First-principles data

rev-vdW-DF2 run on WMoSe₄ [No. 187], neutral W monovacancy, relative to the pure elements, supercell of 24 atoms finished: defect formation energy = 4.6 eV
r²SCAN+D3(BJ)-ATM run on Sc3Y2N5 [I4/mmm], (110) surface, 4.7 Å film finished: ionization potential = 3.1 eV